Task: estimate the r²SCAN result for rhombohedral Cs2PaTe3O12 [R-3m].
Answer: Vzz at the Cs nucleus -2.06 ×10²¹ V/m², cesium electric field gradient (EFG) asymmetry parameter 0.00, abs(CQ) for Cs 0.171 MHz, position of the highest-frequency peak in the cesium NQR spectrum 0.037 MHz, Vzz at the Te nucleus -10.4 ×10²¹ V/m² and tellurium electric field gradient (EFG) asymmetry parameter 0.61

Q: What does r2SCAN+U give for SrLaVO4 [Cc]?
A: The Vzz at the Sr nucleus is -5.58 ×10²¹ V/m², the strontium electric field gradient (EFG) asymmetry parameter is 0.27, the abs(CQ) for Sr is 41.2 MHz, the position of the highest-frequency peak in the strontium NQR spectrum is 6.82 MHz, the Vzz at the La nucleus is -12.5 ×10²¹ V/m² and the lanthanum electric field gradient (EFG) asymmetry parameter is 0.20.

Q: What does r²SCAN give for ilmenite-type cadmium metagermanate?
A: The Vzz at the O nucleus is -7.03 ×10²¹ V/m², the oxygen electric field gradient (EFG) asymmetry parameter is 0.57, the abs(CQ) for O is 4.35 MHz and the position of the highest-frequency peak in the oxygen NQR spectrum is 1.24 MHz.

Q: What does r²SCAN give for tetragonal Zr2As [I4/mmm]?
A: The Vzz at the As nucleus is -1.00 ×10²¹ V/m², the arsenic electric field gradient (EFG) asymmetry parameter is 0.00, the abs(CQ) for As is 7.54 MHz and the position of the highest-frequency peak in the arsenic NQR spectrum is 3.77 MHz.